Computed values

Within r2SCAN meta-GGA, an O vacancy with added 2 H near the interface of SiO2 on Si(001) (model 3) (Si side of interface 1, d = 0.3 Å) (remark: one site in one model; not checked against measurements) is found to have a binding energy (positive if bound) relative to 2 separate atoms of interstitial H 8.3 Å into the Si (Fermi level at the VBM of Si) of 2.57 eV, a binding energy (positive if bound) relative to 2 separate atoms of interstitial H 8.3 Å into the Si (Fermi level at mid-gap of Si) of 3.33 eV and a binding energy (positive if bound) relative to 2 separate atoms of interstitial H 8.3 Å into the Si (Fermi level at the CBM of Si) of 3.22 eV.